DFT results

1. gas-phase reaction ZnMe(tBu) → ZnHMe + Me2C=CH2: ωB97M-V//PBE0-D3(BJ) (remark: not checked against measurements) activation enthalpy at 298 K (one step) 195.9 kJ/mol, Gibbs energy of activation at 298 K and 1 bar (one step) 193 kJ/mol, Gibbs energy of activation at 500 K and 1 bar (one step) 191 kJ/mol, Gibbs energy of activation at 700 K and 1 bar (one step) 189 kJ/mol
2. homogeneous gas reaction in which Ru(CO)4 oxidatively adds NH3 to afford RuH(NH2)(CO)4: CCSD(T)//ωB97X-D3(BJ) (remark: the same calculation in ωB97M-V missed its lab check on activation energies; its basis overbinds saddles with such heavy atoms, so the barrier is probably too low) activation enthalpy at 298 K (from separated reactants, singlet path) 75.1 kJ/mol
3. gas-phase ligand exchange between GeH4 and SiH2Cl2 to form GeH3Cl and SiH3Cl: PW6B95-D3(BJ)//ωB97X-D3(BJ) (remark: not checked against measurements) activation enthalpy at 298 K (from separated reactants, singlet path) 173.9 kJ/mol
4. the gas-phase reaction Ru(EtCp)Me(CO)2 + SiH4 → Ru(EtCp)H(CO)2 + SiH3Me: r²SCAN-D4//PBE0-D3(BJ) (remark: not checked against measurements; oxidative addition wasn't searched) activation enthalpy at 298 K (one step, from separated reactants) 197.6 kJ/mol